{"compound": "a free-standing (101) film of 8 cation layers cut from monoclinic (P21/c) ZrO2", "system": "with 2 H2O taken up on each face per 42 Å² cell", "method": "r2SCAN+rVV10", "remark": "not checked against measurements", "cation interlayer distance d_1,2, counted from the surface and averaged over the two sides of the slab [Å]": 1.594, "cation interlayer distance d_2,3, counted from the surface and averaged over the two sides of the slab [Å]": 1.752, "cation interlayer distance d_3,4, counted from the surface and averaged over the two sides of the slab [Å]": 1.674, "cation interlayer distance d_4,5, counted from the surface and averaged over the two sides of the slab [Å]": 1.729}
{"compound": "rearranged hydroxylated h-La₂O₃(0001) (OH-terminated) + 3.3 adsorbed HF/nm²", "system": "removal of one surface atom as LaF3(g), simulation cell with a 1.20 nm² cross-section parallel to the surface", "method": "RPBE//r2SCAN+rVV10", "remark": "not checked against measurements; a rebuilt layer, which a real surface needn't reach; an upper bound", "ΔE_rem (minimum over sites found, any ligands supplied by the surface) [eV]": 2.87}
{"compound": "pristine NiAl(110)", "system": "ordered monolayer of the carboxylic acid C12H24O2 (R-COOH → RCOO* + ½ H2, R = undecyl), surface density 4.33 molecules per nm², 1 in each cell", "method": "optB88-vdW on rev-vdW-DF2 geometries", "remark": "not checked against measurements", "reaction energy per molecule relative to the uncoated surface and gas-phase molecules (negative = favorable) [eV]": -2.90}
{"compound": "MgO", "space_group": "Fm-3m, no. 225", "system": "scandium–vacancy defect pair (Sc_Mg–Va_Mg), charge +2, spin 3/2, about C2v symmetry, nucleus: Mg with 6 O at 2.01 to 2.24 Å, 2.24 Å from the atom with the most spin, mean of 2 alike", "method": "r2SCAN on HSE06 geometries", "²⁵Mg quadrupolar coupling constant CQ [MHz]": 4.08, "∫(ρ↑ − ρ↓) dV over the atom's Voronoi cell [electrons]": 0.005}
{"compound": "Hf/o-ZrO₂/Hf stack in short circuit ((001)-oriented Pca2_1 film, (0001)-oriented metal)", "system": "8 cation planes thick, hcp Hf strained to fit the film, abrupt single-domain model, polarization counted from cubic fluorite, planes counted from the interface that the polarization points away from", "method": "r2SCAN+rVV10", "remark": "not checked against measurements", "average Bader charge of the cations in cation plane 1 [e]": 2.28, "average Bader charge of the cations in cation plane 2 [e]": 2.67, "average Bader charge of the cations in cation plane 3 [e]": 2.68, "average Bader charge of the cations in cation plane 4 [e]": 2.68, "average Bader charge of the cations in cation plane 5 [e]": 2.68, "average Bader charge of the cations in cation plane 6 [e]": 2.64}
{"compound": "one S atom on free-standing graphene with a single C vacancy whose 3 rim atoms are replaced by N", "method": "rev-vdW-DF2 on r2SCAN+rVV10 geometries", "remark": "r2SCAN+rVV10 missed the one such barrier measured; bonds of the sheet break open; the atom probably desorbs more easily than it passes; partly strain, at r2SCAN+rVV10's lattice constant", "barrier to cross the sheet from the site where it first adsorbs [eV]": 2.94}
{"compound": "amorphous phase of In-Ga-Zn-O with 3:2:1 cation stoichiometry", "system": "In atom (bonded to 5 O; 3.67 Å from the defect) at an O vacancy holding one H (charge -1; as H on metal; the missing O was bonded to 4 In; nearest metals In at 1.9 Å, In at 2.1 Å, In at 2.4 Å, In at 2.9 Å and Ga at 3.5 Å)", "method": "r2SCAN", "remark": "not checked against measurements; a learned potential made the glass; it may ionize in a larger cell; metals trap two of the electrons, and in HSE06 such forms are almost never as stable as charge +1; without the cell's charged background, about 0.2 eV higher per unit of positive charge; with the core hole its sign may differ", "In 1s XPS binding energy shift (initial-state approximation) referenced to the mean of all In sites in the defect-free film [eV]": -0.12, "initial-state In 1s core-level binding energy shift relative to the same atom in the defect-free structure [eV]": 0.12}
{"compound": "2H-AlN", "system": "rhenium substitutional on aluminum (Re_Al), N↑ − N↓ equivalent to 2 μB at q = +2 and 1 μB at q = +1", "method": "HISS", "remark": "this method missed its lab check", "ε(2+/+) − Ev [eV]": 2.70, "Ec − ε(2+/+) [eV]": 3.91}
{"compound": "TiC(110)/wz-AlN(0001)/TiC(110) stack in short circuit", "system": "8 cation planes thick, rock-salt TiC strained to fit the film, single domain, planes counted from the interface that the polarization points away from", "method": "r2SCAN+rVV10", "remark": "not checked against measurements; an electrode reconstructed; an interface reacted", "LDOS at EF (cation plane 1) [per eV per cation]": 0.0060, "LDOS at EF (cation plane 2) [per eV per cation]": 0.00032, "LDOS at EF (cation plane 3) [per eV per cation]": 3.6e-05, "LDOS at EF (cation plane 4) [per eV per cation]": 8.6e-06, "LDOS at EF (cation plane 5) [per eV per cation]": 5.6e-05, "LDOS at EF (cation plane 6) [per eV per cation]": 0.00034}
{"compound": "reaction Rh(Me-amd)(CO)2* → Rh(CO)2* + Me-amd* on Rh(111) precovered with 10.2 O per nm²", "system": "1.57 nm² cell, Me-amd: N,N'-dimethylacetamidinate", "method": "harmonic transition-state theory on rev-vdW-DF2", "remark": "this method missed its lab check on clean surfaces' barriers; DFT didn't follow the whole path; may be too fast, as any rise to the separated fragments isn't counted", "log10 kf(200 °C) in s⁻¹": 2.0, "log10 kf(300 °C) in s⁻¹": 3.9, "log10 kf(400 °C) in s⁻¹": 5.2, "log10 of the reactive uptake coefficient at 300 °C, excluding site blocking by the layer": -1.8}
{"compound": "bulk AlSb (F-43m) in which 1.56% of the aluminum sites are occupied by cadmium (impurity density 2.7×10²⁰ cm⁻³)", "system": "neutral dopant repeated periodically, cell clamped at the dopant-free r2SCAN+rVV10 lattice, SO coupling ignored", "method": "TASK on r2SCAN geometries", "remark": "the same calculation in HSE06 missed its lab check", "calculated hole-induced band gap change in the pristine host (jellium model, equal carrier density) [eV]": 0.010, "hole effective mass from the plasma frequency (undoped host in jellium, same p) [m0]": 0.395, "unscreened plasma energy Ep of the host crystal with the same hole density compensated by jellium instead of dopant ions [eV]": 0.967}
{"compound": "α-AlF₃(01-12), 5c site", "system": "reaction Al* + 3 F* + 2 H2O(g) → Al vacancy + AlF(OH)2(g) + 2 HF(g) at a top Al atom (originally bonded to 5 F), simulation cell with a 1.92 nm² cross-section parallel to the surface", "method": "ωB97M-V//r2SCAN+rVV10", "remark": "r2SCAN+rVV10 missed its lab check on which materials etch", "overall reaction energy per atom removed [eV]": 6.37}
{"compound": "OH-terminated m-HfO₂(-111) (terminal OH: 2.3 nm⁻², bridging OH: 2.3 nm⁻²)", "system": "C atom (in C12H30N4W; bonded to 3 H and N; C-N 1.47 Å; one of 3 alike) of reacted W(NtBu)2(NMe2)2 (turned into C12H31N4OW (with OH from the slab, on Hf and O)), adsorbate coverage of 0.57 per nm²", "method": "r2SCAN on r2SCAN+rVV10 geometries", "remark": "other products may be lower", "Bader atomic charge q(C) in the electronic ground state [e]": 0.33, "Bader charge of C with the core hole (hole charge included) [e]": -0.80, "screening electrons gained by the adsorbate with the core hole (Bader count, which overstates charge transfer)": 0.14, "spread of the C 1s initial-state shifts across like atoms (highest minus lowest) [eV]": 0.49}
{"compound": "TiN(111)/orthorhombic Hf₀.₅Zr₀.₅O₂/TiN(111) stack", "system": "Zr atom (bonded to 6 O at 2.08 to 2.40 Å and 1 F at 2.15 Å; bonded to the added F; 2.8 Å into the orthorhombic Hf0.5Zr0.5O2 from the electrode's outer plane that the polarization points towards) at F on O's site (1.1 Å outside the electrode's outer plane that the polarization points towards) in a stack", "method": "r2SCAN ΔSCF", "remark": "atoms' shifts narrowly missed their lab check; one small model of the interface; includes a wider rearrangement of the stack; atoms move off their sites; the stack's own moments are left out; without the defect, a final state screened by an electron from the metal, up to 1 eV under the poorly screened one; a final state screened by an electron from the metal, up to 1 eV under the poorly screened one", "XPS binding-energy shift of Zr 3d from the same atom's defect-free value [eV]": -0.10}
{"compound": "Co", "space_group": "P6₃/mmc, no. 194", "system": "randomly placed interstitial N atoms, 12.0 defects per 100 lattice sites, initialized ferromagnetically, no phonons, orientationally averaged", "method": "r2SCAN + Kubo-Greenwood on PBEsol geometries", "remark": "not checked against measurements; functionals differ widely on it; this functional tends to overestimate metals' moments", "residual electrical resistivity of the up-spin subband alone (initial moments taken as spin up) [micro-ohm cm]": 230, "ρ0↓ (↓ = spin antiparallel to the starting moments) [micro-ohm cm]": 170}
{"compound": "a shorted capacitor of polar (Pca21) Hf0.5Zr0.5O2 (001) between O-ended RuO2(100) electrodes", "system": "8 cation planes thick, ordered alloy, rutile RuO2 strained to fit the film, abrupt single-domain model, polarization counted from cubic fluorite, with 1/2 O removed and 1/2 F added for each outermost cation at its top interface, polarized away from the top interface", "method": "RPBE on r2SCAN+rVV10 geometries", "remark": "not checked against measurements; sensitive to spin; sensitive to spin in the reference capacitor; the reference film became distorted at an interface", "change in conduction band offset at the top electrode relative to the stoichiometric interface [eV]": -0.52}
{"compound": "otherwise unpassivated Si(001)-2×1 surface", "system": "band of the bend of SnH bonded to three Si (2 modes per cell) at the reacting site before the step H* + H* → H2(g) (at the two atoms of one dimer (Si-H and Sn-H)), cell covering 2.4 square nanometres", "method": "PBEsol", "remark": "not checked against measurements; rough, from few k-points", "per-cell infrared absorption intensity summed over x and y in the surface plane [km/mol]": 790}
{"compound": "the reaction Sc(CH3NC(CH3)NCH2)Cp2* → ScCp2* + CH3NC(CH3)NCH2* on Sc/Si-terminated ScSi(010) (axes c < a < b)", "method": "harmonic transition-state theory on r2SCAN+rVV10//rev-vdW-DF2", "remark": "the same calculation in rev-vdW-DF2 missed its lab check on barriers; only an estimate, as no saddle converged", "log10 of the reverse reaction rate per site in s⁻¹ at unit coverages and 300 °C": 4.7}
{"compound": "the reaction Ru(acac)2(CO)2* → Ru(acac)(CO)2* + acac* on Al/Ru-terminated RuAl(110)", "system": "acac: acetylacetonate", "method": "RPBE//rev-vdW-DF2", "remark": "this method puts whole depositions too far uphill", "reaction energy with each species adsorbed separately [eV]": -1.40}
{"compound": "polar orthorhombic (Pca21) Hf0.5Zr0.5O2", "system": "(011) film at -1% biaxial strain, one quasi-random Hf16Zr16O64 cell, uniform polarization reversal with oxygen crossing the cation planes, through Pbcm", "method": "r2SCAN+rVV10", "cell volume per cation at the saddle point [Å^3]": 32.42, "calculated VBM–CBM gap (at the transition state) [eV]": 4.73}
{"compound": "vapor-phase oxidative addition (OA) step CoCl₂ + CH₃CH₂I → Co(C₂H₅)Cl₂I", "method": "ωB97M-V//ωB97X-D3(BJ)", "remark": "this method missed its lab check on activation energies; backside and radical paths weren't searched", "enthalpy change from separated reactants to the quartet-path TS at 298 K [kJ mol⁻¹]": 95.8}
{"compound": "zincblende GaAs", "system": "boron–gallium defect pair (B_Ga–Ga_As), charge +1, spin 1/2, about Cs symmetry, nucleus: Ga with 4 As at 2.45 to 2.47 Å, 6.24 Å from the atom with the most spin, mean of 2 alike", "method": "HSE06", "remark": "probably depends on the cell's size; the isotropic part lacks core polarization", "A_iso(⁶⁹Ga) [MHz]": 14.6, "anisotropic part (A∥ − a_iso)/2 of the ⁶⁹Ga hyperfine interaction [MHz]": 6.39}
{"compound": "amorphous Hf2Si2O5N2", "system": "reaction Si-O + HBr → Si-Br + H-O of one molecule with one Si-O bond, at one 1.59 Å bond picked as typical, with the attacked Si bonded to 4 O, and the leaving O to 1 Si and 1 Hf at an angle of 129° to the bond", "method": "PBE0-D3(BJ) on r2SCAN+rVV10 geometries", "remark": "the same calculation in r2SCAN+rVV10 missed its lab check on reaction energies; a learned potential made the glass; other bonds change too; the search is unsure in glasses with a metal; the molecule splits at another bond first; the attacked bond doesn't fully break", "E(product) − E(empty glass) − E(free molecule) [eV]": 0.58}
{"compound": "SiGe (F-43m) with Zn on 1.56% of the Ge sites (3.7×10²⁰ cm⁻³)", "system": "ordered alloy, periodic array of neutral dopants, at the undoped r2SCAN lattice, site symmetry -43m", "method": "r2SCAN", "remark": "not checked against measurements", "average bond length around Zn [Å]": 2.354, "shift of Zn away from its nominal lattice site [Å]": 0.00, "mean undoped-host bond length at the substitution site [Å]": 2.402}
{"compound": "La on Hf's site near the interface of monoclinic HfO2(001) on amorphous SiO2", "system": "0.9 Å from interface 2 on the m-HfO₂ side, 7-fold O-coordinated site", "method": "r2SCAN", "remark": "one site in one model; a metastable level in HSE06; the same calculation in HSE06 missed its lab check", "trap energy above the monoclinic HfO₂ valence band, 0/-1 transition [eV]": 0.81}
{"compound": "BH_ads → B_ads + H_ads on the (111) surface of platinum", "method": "harmonic transition-state theory on rev-vdW-DF2", "remark": "this method missed its lab check on barriers", "log10 kf(200 °C) in s⁻¹": 7.5, "log10 kf(300 °C) in s⁻¹": 8.5, "log10 kf(400 °C) in s⁻¹": 9.1, "log10 of the reverse reaction rate per site in s⁻¹ at unit coverages and 300 °C": 10.4}
{"compound": "Ba/Hf co-doped SrTiO₃ perovskite (6 Ba replacing Sr and 6 Hf replacing Ti per 8 f.u.)", "system": "one fully relaxed SQS supercell, Cm symmetry, apc ≤ bpc ≤ cpc", "method": "PBEsol", "remark": "the same calculation in r2SCAN+rVV10 missed its lab check; the cell is polar, so this may be a frozen ferroelectric's response; omits the quantum motion that keeps real SrTiO3 non-polar", "polar soft-mode frequency ωSM along a [cm^-1]": 157, "soft-mode frequency ωs in the b direction [cm^-1]": 157, "polar soft-mode frequency ωSM along c [cm^-1]": 65, "relative contribution of the soft mode to the lattice dielectric constant along a": 0.11, "relative contribution of the soft mode to the lattice dielectric constant along b": 0.11, "soft-mode fraction of the ionic dielectric constant along c": 0.19}
{"compound": "gas-phase dissociative ionization e⁻ + Pt(C2Me2)(CO)2 → Pt(C2Me2)(CO)⁺ + CO + 2 e⁻", "system": "C2Me2: 2-butyne", "method": "PBE0-D3(BJ)//ωB97X-D3(BJ)", "remark": "not checked against measurements", "thermochemical threshold at 0 K [eV]": 9.49}
{"compound": "4H-SiC", "system": "nitrogen–sulfur defect pair (N_C–S_C), 4H polytype, charge 0, spin 1/2, on the hexagonal site of C and the quasi-cubic site of C, about Cs symmetry, nucleus: Si with 3 C at 1.84 Å and 1 S at 2.33 Å, with the most spin", "method": "HSE06", "remark": "probably depends on the cell's size", "∫(ρ↑ − ρ↓) dV over the atom's Voronoi cell [electrons]": 0.232, "s-projected spin magnetization within the atom's PAW sphere [electrons]": 0.008, "p-projected spin magnetization within the atom's PAW sphere [electrons]": 0.077, "d-orbital spin population in the atom's PAW sphere [electrons]": 0.019}
{"compound": "gaseous InO", "system": "name: indium monoxide", "method": "r2SCAN-D4//ωB97X-D3(BJ)", "remark": "not checked against measurements; this method's vertical and adiabatic electronic energies are in an impossible order, so at least one is poor", "vertical ionization potential [eV]": 9.01, "adiabatic IE to a weakly bound cationic complex of fragments [eV]": 9.13}
{"compound": "amorphous phase of In-Ga-Zn-O with 1:3:6 cation stoichiometry", "system": "O atom (bonded to 1 In, 1 Ga and 2 Zn; to 1 In, 1 Ga and 1 Zn without the defect; 3.22 Å from the defect) at an O vacancy holding one H (charge -1; as H on metal; the missing O was bonded to 1 In, 1 Ga and 2 Zn; nearest metals Zn at 1.5 Å, Ga at 1.7 Å, Zn at 2.0 Å, In at 2.6 Å and Ga at 3.5 Å)", "method": "r2SCAN", "remark": "not checked against measurements; a learned potential made the glass; metals trap two of the electrons, and in HSE06 such forms are almost never as stable as charge +1; without the cell's charged background, about 0.2 eV higher per unit of positive charge; with the core hole its sign may differ", "O 1s XPS binding energy shift (initial-state approximation) referenced to the mean of all O sites in the defect-free film [eV]": -0.15, "initial-state O 1s core-level binding energy shift relative to the same atom in the defect-free structure [eV]": -0.14}
{"compound": "amorphous Si₂₈B₂₄N₅₄C₈H₁₀ cell representing SiBCN with 8 at.% H", "system": "reaction B-C + HBr → B-Br + H-C of one molecule with one B-C bond, attack at B bearing 1 N and 2 C, at one 1.72 Å bond selected for a low-energy TS, leaving C attached to 4 B with its other bonds at 87°, 109° and 119° to this one", "method": "r2SCAN+rVV10", "remark": "this method missed its lab check on reaction energies; the glass is a bond-switching model; this glass's gap and easiest reactions may be those of defects; the molecule splits at another bond first", "Gibbs energy of reaction ΔrG (25 °C, all partial pressures 1 bar) [eV]": -0.35, "Gibbs energy of reaction ΔrG (400 °C, all partial pressures 1 bar) [eV]": 0.28, "Gibbs energy of reaction ΔrG (900 °C, all partial pressures 1 bar) [eV]": 1.08}